DFT results

HfZr4N5 (I4/mmm) by revTPSS (remark: doubtful: it includes the strain energy of another functional's geometry) → ΔHf -1.87 eV per atom
rubidium permanganate (RbMnO4) (#62) by r2SCAN+rVV10 → ΔHf -1.62 eV per atom